Calculated properties

SiO2 in the amorphous state, one Kr atom, at the migration bottleneck of one glass model, inside a ring with 9 Si and 9 O members, centred 2.18 Å from the nearest atom before gas insertion, tightest contact 2.70 Å from guest Kr to host O; r²SCAN+rVV10 (remark: a learned potential made the glass); jump length across the barrier: 6.2 Å; largest net atomic displacement in the glass network on barrier crossing: 0.6 Å; energy barrier for that single jump from its higher-energy side at coarser settings: 1.51 eV; ΔE‡ for that one hop from the deeper to the shallower site (coarser settings): 2.01 eV
P-doped silica glass (PSG, atomic P/Si = 1/8, Si32P4O74 supercell), one CH4 molecule, one amorphous cell, at the diffusion path's bottleneck, nearest atom 2.82 Å from its center in the gas-free matrix, minimum penetrant–matrix distance H–O 2.44 Å; r²SCAN+rVV10 (remark: the glass is a bond-switching model; bonds of the glass change; the gas only turns or shifts at the saddle; counted from a lower form of the glass; one of the path's saddles is unconfirmed, so the barrier may be too low); jump length across the barrier: 0.1 Å; largest net atomic displacement in the glass network on barrier crossing: 2.4 Å; energy barrier for that single jump from its higher-energy side at coarser settings: 0.81 eV; ΔE‡ for that one hop from the deeper to the shallower site (coarser settings): 1.06 eV